monoclinic HfO₂ (P2₁/c, #14), Nb-In pair (Nb_Hf–In_Hf), net spin 0 μB at charge 0 and 1 μB at charge -1 by DFT (r2SCAN) (remark: such values missed their lab check) -> relaxation energy (charge 0, from the geometry of charge -1) 0.84 eV, Huang Rhys factor (charge 0, from the geometry of charge -1) 14, effective phonon energy (charge 0, along the 0/-1 configuration coordinate) 53 meV, relaxation energy (charge -1, from the geometry of charge 0) 0.83 eV, Huang Rhys factor (charge -1, from the geometry of charge 0) 14, effective phonon energy (charge -1, along the 0/-1 configuration coordinate) 52 meV
H-terminated 4H-SiC(0001̄) (one H per top C) with 1.0 H per nm² replaced by Br, reaction H(surface) + HBr(g) → Br(surface) + H2(g), 0.98 nm² cell by r²SCAN+rVV10 (remark: this method missed its lab check on metals; on the hexagonally stacked one of this polytype's two terraces) -> mean reaction energy (from zero up to this coverage) 0.47 eV
β-Si₃N₄(0001) terminated with 6.0 NH₂ and 6.0 NH groups per nm², reaction N-H* + Ge(OMe)4 → N-Ge(OMe)3* + MeOH (first ligand exchange), 1.50 nm² cell by r²SCAN+rVV10 -> highest occupied level of the slab (before the step, relative to vacuum) -4.24 eV, lowest unoccupied level of the slab (before the step, relative to vacuum) -0.54 eV, change in the cell's outward dipole (at the transition state, from the surface before the step) -0.22 e Å
unmodified nickel (111), ordered monolayer of the thiol C12H10S (R-SH → RS* + ½ H2, R = biphenyl-4-yl), 3.85 molecules per nm², 2 per cell by rev-vdW-DF2 (remark: not checked against measurements) -> reaction energy per molecule (from the uncoated surface and the gas, negative if favourable) -2.32 eV, reaction energy per area (from the uncoated surface and the gas, negative if favourable) -8.9 eV/nm², work function of the uncoated surface 5.37 eV
amorphous In-Ga-Zn oxide (In:Ga:Zn = 2:3:1), O atom (bonded to 2 Ga and 1 Zn; to 2 Ga and 2 Zn without the defect; 2.23 Å from the defect) at an O vacancy (charge +2; the missing O was bonded to 1 In and 2 Ga; nearest metals Ga at 2.4 Å, In at 2.5 Å, Ga at 3.4 Å, In at 3.4 Å and Ga at 3.4 Å) by HSE06 on r²SCAN geometries (remark: such values missed their lab check; a learned potential made the glass; includes a lasting rearrangement of the glass; the sign means little, as η is near 1) -> quadrupole coupling C_Q of ¹⁷O 4.99 MHz
zinc-blende GeSi (F4̄3m, #216), interstitial Au atom (Auᵢ), ordered model, charge +1, no free-carrier scattering by PBEsol (partly with r²SCAN force constants) + T-matrix and Boltzmann transport (remark: the same calculation in r2SCAN missed its lab check on dopants that give free carriers; may not be converged in the phonon mesh; rough, as it's largely extrapolated to long waves; the real, disordered material conducts heat much less well; rough, as an atom is too loosely held to be harmonic) -> lattice thermal conductivity at 300 K (1e21 defects/cm³) 6.92 W/(m K)
rearranged form of fluorinated α-Al2O3(1-102), with terminal F and bridging F, after replacing 2.5 O per nm² by 2 F each, reaction O(surface) + F2(g) → 2 F(surface) + 1/2 O2(g), 1.22 nm² cell by RPBE//r²SCAN+rVV10 (remark: not checked against measurements; a rebuilt layer, which a real surface needn't reach) -> mean reaction energy (from zero up to this coverage) -4.34 eV
clean (100) facet of MgO, ordered monolayer of the phosphonic acid C12H27O3P (R-PO(OH)2 → RPO3H* + H*, R = dodecyl, H* on a surface anion) by rev-vdW-DF2 (remark: this kind of calculation missed its lab check; at one density or more, protons moved, so the layer isn't quite the equation's product; at one density or more, the molecules pull a cation off the surface, and may etch it) -> packing density with the lowest energy per molecule (out of 3.25, 3.79 and 4.55) 4.55 molecules/nm²
Hf(NH₃)I₃* → Hf(NH₂)I₃* + H* on Hf/N-terminated HfN(100) by harmonic transition-state theory on optB88-vdW//rev-vdW-DF2 (remark: the same calculation in rev-vdW-DF2 missed its lab check on barriers; the barrier may be too low, as DFT didn't follow the whole path) -> log10 of the forward rate constant in s⁻¹ (200 °C) 10.0, log10 of the forward rate constant in s⁻¹ (300 °C) 10.4, log10 of the forward rate constant in s⁻¹ (400 °C) 10.7, log10 of the backward rate constant in s⁻¹ (300 °C, per site at unit coverages) -6.2
gaseous InMe2(NH2), name: amidodimethylindium by G0W0@ωB97X-D3(BJ)//ωB97X-D3(BJ) (remark: not checked against measurements) -> binding energy of occupied level 2 (counted from the highest, with levels of like energy grouped) 9.5 eV, binding energy of occupied level 3 (counted from the highest, with levels of like energy grouped) 10.6 eV, binding energy of occupied level 4 (counted from the highest, with levels of like energy grouped) 13.8 eV, binding energy of occupied level 5 (counted from the highest, with levels of like energy grouped) 13.9 eV, binding energy of occupied level 6 (counted from the highest, with levels of like energy grouped) 15.5 eV, binding energy of occupied level 7 (counted from the highest, with levels of like energy grouped) 21.6 eV
reaction Ti(CH3)2Cp2* → Ti(CH3)Cp2* + CH3* on Si-terminated C54-TiSi2(111) precovered with 17.6 Ti per nm², 1.82 nm² cell by RPBE//rev-vdW-DF2 (remark: the program warned about an electronic state; a lower path, on which other bonds change too, may exist; only an estimate, as no saddle converged; it binds differently on the clean surface) -> energy of the transition state less that on the clean surface, both relative to the gas -0.88 eV
α-quartz SiO₂(101̄0) with 7.6 vicinal silanols per nm², etch step (*O)SiF3 + HF(g) → *OH + SiF4(g) (HF breaking the last Si-O back bond; once the site has reacted with 2 HF), 1.31 nm² cell by HSE06-D3(BJ)//r²SCAN+rVV10 (remark: not checked against measurements) -> adsorption energy before reaction (negative if bound) -0.56 eV, reaction energy (from the separated reactants to the separated products) -0.19 eV, reaction energy (from the separated reactants to the adsorbed products, before desorption) -0.48 eV, desorption energy of the gaseous product 0.28 eV
In-Ga-Zn oxide (amorphous, 5:1:3 metal atomic ratio), Ga atom (bonded to 5 O; 3.53 Å from the defect) at an O vacancy holding one H (charge +1; as H on metal; the missing O was bonded to 2 In and 2 Zn; nearest metals In at 1.9 Å, Zn at 2.0 Å, Zn at 2.4 Å, In at 2.6 Å and Ga at 3.5 Å) by HSE06 on r²SCAN geometries (remark: such values missed their lab check; a learned potential made the glass; the sign means little, as η is near 1) -> quadrupole coupling C_Q of ⁷¹Ga -12.4 MHz
interstitial O at the 180° domain wall on (100) in polar orthorhombic (Pca21) Hf₀.₅Zr₀.₅O₂, with the tetragonal pattern reversed and the polar layers in register, cations ordered in planes that alternate along c, charge -2, defect at (0, 0, 0.5) of the non-polar parent's cell, one defect per 51 Å² of wall, wall moving with oxygen crossing the cation plane by r²SCAN on r²SCAN+rVV10 geometries (remark: not checked against measurements) -> barrier for the same area of wall without the defect 0.105 eV
180°-twisted (antiparallel) HfS₂ bilayer whose stacking slides from AbC AcB to AbC BaC, under a vertical pressure of 4 GPa, sites lettered from the bottom, anions in capitals by rev-vdW-DF2 (remark: not checked against measurements) -> peak interlayer shear stress 703 MPa
Cu(CH₃C(O)CHC(CH₂)O)* ⟶ Cu* + CH₃C(O)CHC(CH₂)O* over the mixed Al/Cu termination of θ-phase CuAl₂(101) by harmonic transition-state theory on optB88-vdW//rev-vdW-DF2 (remark: the same calculation in rev-vdW-DF2 missed its lab check on barriers; no saddle, as the path falls straight to the products) -> log10 of the forward rate constant in s⁻¹ (200 °C) 10.6, log10 of the forward rate constant in s⁻¹ (300 °C) 10.9, log10 of the forward rate constant in s⁻¹ (400 °C) 11.2, log10 of the backward rate constant in s⁻¹ (300 °C, per site at unit coverages) 8.5
product complex of the gas-phase reaction CoCp(CO)2 + SiH(OSiH3)3 → CoH(CO)2 + Si(OSiH3)3(cyclo[CHCHCHCHCH]), singlet; second reactant: a molecular model of a hydride; surface modeled: silica by ωB97X-D3(BJ) -> entropy at 298 K and 1 bar relative to the separated reactants -215.3 J/(mol K), total Hirshfeld charge on the first reactant's atoms 0.09 e
H-covered Si(111) with one adatom bound to each topmost Si, etch step (*Si)3Si(CH3) + HF(g) → (*Si)2SiF(CH3) + *SiH (HF breaking the Si-Si back bond), 1.15 nm² cell by r²SCAN+rVV10 (remark: its k-points omit Γ, so the gap may be too wide) -> highest occupied level of the slab (before the step, relative to vacuum) -4.89 eV, lowest unoccupied level of the slab (before the step, relative to vacuum) -3.47 eV
amorphous InZnO_x (In/Zn = 5/1), O atom (bonded to 2 In and 1 Zn; 3.15 Å from the defect) at an O vacancy holding one H (charge +1; as H on metal; the missing O was bonded to 4 In; nearest metals In at 2.0 Å, In at 2.4 Å, In at 2.4 Å, In at 2.9 Å and In at 3.4 Å) by HSE06 on r²SCAN geometries (remark: such values missed their lab check; a learned potential made the glass) -> quadrupole coupling C_Q of ¹⁷O 5.45 MHz
Co(tmeda)Cl adsorbed on Co(0001), tmeda: tetramethylethylenediamine by rev-vdW-DF2 (remark: a pose with a barely broken bond is lower; some starts fell apart, so it may be short-lived) -> shortest bond from adsorbate Co to surface Co 2.22 Å, shortest bond from adsorbate Cl to surface Co 2.36 Å, Co-N bond length within the adsorbate 2.10 Å, longest C-N bond length within the adsorbate 1.49 Å, C-C bond length within the adsorbate 1.52 Å, Co-Cl bond length within the adsorbate 2.27 Å
Ti (P6₃/mmc, #194), suspended (101̄1)-oriented film, 0.67 nm in thickness,, 6 atomic layers, both faces Ti-terminated and cut 0.37 Å above the next layer by RPBE on rescaled r²SCAN geometries (remark: this method missed its lab check on elements' work functions) -> work function 3.95 eV
amorphous In-Ga oxide (In:Ga = 1:2), O atom (bonded to 2 In and 1 Ga; 2.36 Å from the defect) at an O vacancy (charge +2; the missing O was bonded to 2 In and 1 Ga; nearest metals Ga at 2.0 Å, In at 2.1 Å, In at 2.5 Å, In at 3.0 Å and In at 3.2 Å) by DFT (r2SCAN) (remark: such values missed their lab check; a learned potential made the glass) -> quadrupole coupling C_Q of ¹⁷O 5.74 MHz, field-gradient asymmetry η 0.25
ZnTe (F-43m), vacancy of Zn, in its lowest form at each charge by hybrid DFT (HSE06) (remark: the spin is unsure; not checked against measurements) -> relaxation volume (charge 0) 1.1 Å³, slope of the formation energy with tensile biaxial strain in the (001) plane (charge 0, minimum over orientations) -34 meV/%, slope of the formation energy with tensile biaxial strain in the (001) plane (charge 0, maximum over orientations) 58 meV/%, slope of the formation energy with tensile strain under uniaxial stress along [110] (charge 0, minimum over orientations) -16 meV/%, slope of the formation energy with tensile strain under uniaxial stress along [110] (charge 0, maximum over orientations) 54 meV/%
amorphous Ga-Zn oxide (Ga:Zn = 5:1), Ga atom (bonded to 4 O; 2.82 Å from the defect) at an O vacancy (charge 0; the missing O was bonded to 3 Ga and 1 Zn; nearest metals Ga at 1.4 Å, Ga at 1.8 Å, Zn at 2.6 Å, Ga at 2.8 Å and Ga at 3.5 Å) by LAK on r²SCAN geometries (remark: such values missed their lab check; a learned potential made the glass; includes a lasting rearrangement of the glass) -> quadrupole coupling C_Q of ⁷¹Ga 23.7 MHz